Computed values

Q: What does LAK give for Ni2B in I4/mcm (remark: not checked against measurements)?
A: The Sharvin conductance per unit area through the (001) plane is 1.10 ×10¹⁵ S/m², the Sharvin conductance per unit area through the (100) plane is 0.814 ×10¹⁵ S/m², the Sharvin conductance per unit area through the (110) plane is 0.876 ×10¹⁵ S/m², the Sharvin conductance per unit area through the (101) plane is 1.04 ×10¹⁵ S/m², the Sharvin conductance per unit area through the (111) plane is 1.02 ×10¹⁵ S/m² and the average Sharvin conductance per unit area over all plane orientations is 0.967 ×10¹⁵ S/m².

Task: estimate the r2SCAN result for SrIn₄ in I4/mmm (r2SCAN structure).
Answer: Sharvin conductance per unit area through the (001) plane 0.151 ×10¹⁵ S/m², Sharvin conductance per unit area through the (100) plane 0.310 ×10¹⁵ S/m², Sharvin conductance per unit area through the (110) plane 0.297 ×10¹⁵ S/m², Sharvin conductance per unit area through the (101) plane 0.292 ×10¹⁵ S/m² and Sharvin conductance per unit area through the (111) plane 0.289 ×10¹⁵ S/m²

Task: estimate the PBEsol result for Au₄Al in P2₁3 (r2SCAN structure).
Answer: Sharvin conductance per unit area through the (001) plane 0.355 ×10¹⁵ S/m², Sharvin conductance per unit area through the (110) plane 0.363 ×10¹⁵ S/m² and Sharvin conductance per unit area through the (111) plane 0.366 ×10¹⁵ S/m²

Q: What does r2SCAN + spin-orbit coupling give for Pt3Bi2S2 in I213 (r2SCAN structure)?
A: The Sharvin conductance per unit area through the (001) plane is 0.186 ×10¹⁵ S/m², the Sharvin conductance per unit area through the (110) plane is 0.182 ×10¹⁵ S/m² and the Sharvin conductance per unit area through the (111) plane is 0.185 ×10¹⁵ S/m².

Task: estimate the r2SCAN + spin-orbit coupling result for D011 Al₃Ni (remark: not checked against measurements).
Answer: Sharvin conductance per unit area through the (111) plane 0.485 ×10¹⁵ S/m² and average Sharvin conductance per unit area over all plane orientations 0.491 ×10¹⁵ S/m²

Q: What does RPBE give for Ni₂ZrAl in Fm3̄m (remark: not checked against measurements; the lattice has imaginary phonons at 295 K in one or more functionals)?
A: The Sharvin conductance per unit area through the (001) plane is 0.687 ×10¹⁵ S/m², the Sharvin conductance per unit area through the (110) plane is 0.765 ×10¹⁵ S/m², the Sharvin conductance per unit area through the (111) plane is 0.830 ×10¹⁵ S/m² and the average Sharvin conductance per unit area over all plane orientations is 0.771 ×10¹⁵ S/m².

Task: estimate the r2SCAN + spin-orbit coupling result for Lu₂Ir₃Si₅ in Ibam (r2SCAN structure, axes c < a < b).
Answer: Sharvin conductance per unit area through the (111) plane 0.209 ×10¹⁵ S/m²

Q: What does PBEsol give for Sr₇Au₃ in P6₃mc (r2SCAN structure)?
A: The Sharvin conductance per unit area through the (0001) plane is 0.190 ×10¹⁵ S/m², the Sharvin conductance per unit area through the (101̄0) plane is 0.175 ×10¹⁵ S/m², the Sharvin conductance per unit area through the (112̄0) plane is 0.176 ×10¹⁵ S/m² and the Sharvin conductance per unit area through the (101̄1) plane is 0.182 ×10¹⁵ S/m².

Q: What does PBEsol give for β-zirconium monosilicide (r2SCAN structure, axes c < a < b)?
A: The Sharvin conductance per unit area through the (111) plane is 0.315 ×10¹⁵ S/m².

Q: What does r2SCAN give for V3PN in Cmcm (r2SCAN structure, axes a < c < b)?
A: The Sharvin conductance per unit area through the (001) plane is 0.704 ×10¹⁵ S/m², the Sharvin conductance per unit area through the (100) plane is 0.717 ×10¹⁵ S/m², the Sharvin conductance per unit area through the (010) plane is 0.511 ×10¹⁵ S/m², the Sharvin conductance per unit area through the (110) plane is 0.695 ×10¹⁵ S/m², the Sharvin conductance per unit area through the (101) plane is 0.724 ×10¹⁵ S/m² and the Sharvin conductance per unit area through the (011) plane is 0.645 ×10¹⁵ S/m².

Task: estimate the PBEsol result for CsCl-type TiRh (r2SCAN structure) (remark: the lattice has imaginary phonons at 295 K in one or more functionals).
Answer: Sharvin conductance per unit area through the (001) plane 1.39 ×10¹⁵ S/m², Sharvin conductance per unit area through the (110) plane 1.41 ×10¹⁵ S/m² and Sharvin conductance per unit area through the (111) plane 1.42 ×10¹⁵ S/m²

Q: What does r2SCAN + spin-orbit coupling give for ZrRe₂ in P6₃/mmc (r2SCAN structure)?
A: The Sharvin conductance per unit area through the (0001) plane is 0.556 ×10¹⁵ S/m², the Sharvin conductance per unit area through the (101̄0) plane is 0.537 ×10¹⁵ S/m², the Sharvin conductance per unit area through the (112̄0) plane is 0.551 ×10¹⁵ S/m² and the Sharvin conductance per unit area through the (101̄1) plane is 0.557 ×10¹⁵ S/m².

Q: What does PBEsol give for Ta3B2 in P4/mbm (r2SCAN structure)?
A: The Sharvin conductance per unit area through the (001) plane is 0.630 ×10¹⁵ S/m², the Sharvin conductance per unit area through the (100) plane is 0.467 ×10¹⁵ S/m², the Sharvin conductance per unit area through the (110) plane is 0.454 ×10¹⁵ S/m², the Sharvin conductance per unit area through the (101) plane is 0.580 ×10¹⁵ S/m² and the Sharvin conductance per unit area through the (111) plane is 0.552 ×10¹⁵ S/m².

Q: What does r2SCAN + spin-orbit coupling give for BaPdSn₃ in I4mm (r2SCAN structure)?
A: The Sharvin conductance per unit area through the (001) plane is 0.295 ×10¹⁵ S/m², the Sharvin conductance per unit area through the (100) plane is 0.387 ×10¹⁵ S/m², the Sharvin conductance per unit area through the (110) plane is 0.380 ×10¹⁵ S/m², the Sharvin conductance per unit area through the (101) plane is 0.383 ×10¹⁵ S/m² and the Sharvin conductance per unit area through the (111) plane is 0.378 ×10¹⁵ S/m².

Q: What does PBEsol give for lutetium monosilicide (LuSi) in Cmcm (r2SCAN structure, axes c < a < b)?
A: The Sharvin conductance per unit area through the (001) plane is 0.774 ×10¹⁵ S/m², the Sharvin conductance per unit area through the (100) plane is 0.238 ×10¹⁵ S/m², the Sharvin conductance per unit area through the (010) plane is 0.312 ×10¹⁵ S/m², the Sharvin conductance per unit area through the (110) plane is 0.253 ×10¹⁵ S/m², the Sharvin conductance per unit area through the (101) plane is 0.598 ×10¹⁵ S/m² and the Sharvin conductance per unit area through the (011) plane is 0.731 ×10¹⁵ S/m².

Task: estimate the LAK result for LuPt₂B in P6₂22 (r2SCAN structure).
Answer: Sharvin conductance per unit area through the (0001) plane 0.130 ×10¹⁵ S/m², Sharvin conductance per unit area through the (101̄0) plane 0.117 ×10¹⁵ S/m², Sharvin conductance per unit area through the (112̄0) plane 0.115 ×10¹⁵ S/m² and Sharvin conductance per unit area through the (101̄1) plane 0.127 ×10¹⁵ S/m²